Computed values

We ran r2SCAN+rVV10 on the etch step (*Si)(*SiH)2SiI + I2(g) → (*SiH)2SiI2 + *SiI (I2 breaking the Si-Si back bond) on Si(110) surface with each topmost Si atom bonded to one H atom (supercell cross-section 1.25 nm²) (remark: its k-points omit Γ, so the gap may be too wide) and found that its pre-reaction highest occupied energy level of the slab with respect to vacuum is -5.46 eV and its E_LUMO (slab, before reaction, vs. vacuum) is -3.39 eV. When the etch step H(g) → H (on the site's neighbour Ge), with the surface's Ge-Ge parted (the first reaction of H• near the Ge-Ge back bond of (*Ge)(*Si)(*SiH)GeH) on (100) surface of Si0.5Ge0.5 in the 2×1 reconstruction with one H at each end of every dimer (near the site: one Ge that starts bonded to Si at 2.38, Ge at 2.44, Ge at 2.44 and Ge at 2.46 Å, 1.22 nm² cell) is calculated with r2SCAN+rVV10 (remark: its k-points omit Γ, so the gap may be too wide; one random arrangement of the alloy), the pre-reaction highest occupied energy level of the slab with respect to vacuum is -5.06 eV and the E_LUMO (slab, before reaction, vs. vacuum) is -3.38 eV. When the reaction O-BCl(OH)* + H2O → O-B(OH)2* + HCl (co-reactant's ligand exchange; following O-H* + BCl3 → O-BCl2* + HCl and then O-BCl2* + H2O → O-BCl(OH)* + HCl; the grafted B is bonded to one O of the surface) on (101) surface of α-cristobalite SiO2 with 4.9 Q³ silanols per nm² (slab area 1.63 nm² per cell) is calculated with r2SCAN+rVV10, the E_HOMO (slab, vs. vacuum, after reaction, any gas product removed) is -8.09 eV, the slab ε_LUMO referenced to the vacuum level (after the step, any evolved gas removed) is -1.40 eV and the outward dipole of the supercell after the reaction and removal of any gaseous by-product, minus that of the pre-reaction surface is 0.25 e Å. We ran r2SCAN+rVV10 on the reaction N-GaMe2* + N → N-GaMe(CH2)* + NH (hydrogen abstraction by a radical; following N-H* + GaMe3 → N-GaMe2* + CH4; the grafted Ga is bonded to one N and one NH2 of the surface) on (10-10) surface of GaN with one NH2 group on each outermost gallium atom and one hydrogen atom on each outermost nitrogen atom (slab area 0.99 nm² per cell) and found that its vacuum-aligned highest occupied eigenvalue of the initial slab is -5.17 eV, its pre-reaction slab LUMO (vs. vacuum) is -2.61 eV and its outward dipole moment of the cell at the transition state relative to the unreacted surface is -0.22 e Å. When the reaction N-InMe(NH2)* + NH3 → N-In(NH2)2* + CH4 (co-reactant's ligand exchange; following N-H* + InMe3 → N-InMe2* + CH4 and then N-InMe2* + NH3 → N-InMe(NH2)* + CH4; the grafted In is bonded to one N and two NH2 of the surface) on β-Si3N4(0001) with 6.0 NH2 and 6.0 NH per nm² (1.50 nm² cell) is calculated with r2SCAN+rVV10, the vacuum-aligned highest occupied eigenvalue of the initial slab is -4.48 eV, the pre-reaction slab LUMO (vs. vacuum) is -0.90 eV and the outward dipole moment of the cell at the transition state relative to the unreacted surface is -0.10 e Å. We ran r2SCAN+rVV10 on the etch step HF(g) → F (on 1 Zr) + H (on 1 O) (HF splitting its H-F bond, starting over Zr and O) on hydroxylated monoclinic ZrO2(-111), with 2.3 terminal OH, 2.3 bridging OH and 2.3 H2O per nm² (1.33 nm² cell) and found that its pre-reaction highest occupied energy level of the slab with respect to vacuum is -6.65 eV, its E_LUMO (slab, before reaction, vs. vacuum) is -2.17 eV and its outward dipole moment of the cell at the TS relative to the unreacted surface is -0.23 e Å. We ran r2SCAN+rVV10 on the etch step Cl2(g) → Cl (on 1 La) + Cl (on 2 La and 1 O) (Cl2 breaking its Cl-Cl bond) on bare hex-La2O3(0001) (supercell cross-section 1.20 nm²) and found that its pre-reaction highest occupied energy level of the slab with respect to vacuum is -5.80 eV and its E_LUMO (slab, before reaction, vs. vacuum) is -1.34 eV. We ran r2SCAN+rVV10 on the reaction OH* + NH3 → NH2* + H2O (surface group's replacement) on amorphous InGaZnO4 with 6.9 OH per nm² (1.16 nm² cell) (remark: one patch of a glass that a learned potential made) and found that its vacuum-aligned highest occupied eigenvalue of the initial slab is -5.86 eV, its pre-reaction slab LUMO (vs. vacuum) is -3.99 eV, its E_HOMO (slab, vs. vacuum, after reaction, any gas product removed) is -5.57 eV and its slab ε_LUMO referenced to the vacuum level (after the step, any evolved gas removed) is -3.70 eV. When the etch step (*Ge)SiH2(OH) + HF(g) + H2O(g) → *GeH + H2O(g) + SiH2F(OH)(g) (HF breaking the last Si-Ge back bond, with H2O as the proton's relay) on Ge(111), with one H on each top Ge atom (1.25 nm² cell) is calculated with r2SCAN+rVV10 (remark: its k-points omit Γ, so the gap may be too wide), the pre-reaction highest occupied energy level of the slab with respect to vacuum is -4.84 eV, the E_LUMO (slab, before reaction, vs. vacuum) is -3.36 eV, the highest occupied eigenvalue of the reacted slab, referenced to the vacuum level, with no gas-phase products present is -4.69 eV and the position of the slab's lowest empty electronic level after the step and loss of any gaseous product (vacuum level set to zero) is -3.20 eV. When the etch step (*C)3Si• + Cl2(g) → (*C)3SiCl + Cl(g) (the dangling bond taking Cl from Cl2) on 4H-SiC(0001), with one H on each top Si atom (0.98 nm² cell) is calculated with r2SCAN+rVV10 (remark: on the hexagonally stacked one of this polytype's two terraces), the pre-reaction highest occupied energy level of the slab with respect to vacuum is -5.37 eV, the E_LUMO (slab, before reaction, vs. vacuum) is -3.63 eV, the highest occupied eigenvalue of the reacted slab, referenced to the vacuum level, with no gas-phase products present is -6.28 eV and the position of the slab's lowest empty electronic level after the step and loss of any gaseous product (vacuum level set to zero) is -3.46 eV.